Simulation summary

According to r²SCAN with HSE06 band edges, F on the O site in scandium tellurate (Sc₂TeO₆) [P4₂/mnm, No. 136] (4f position, fractional coordinates 0.29, 0.29, 0, optimal growth conditions for forming this defect) has a formation energy with Fermi level at valence band top (charge +1) of -1.47 eV, a formation energy with Fermi level at valence band top (charge 0) of 1.57 eV and a formation energy with Fermi level at valence band top (charge -1) of 4.30 eV.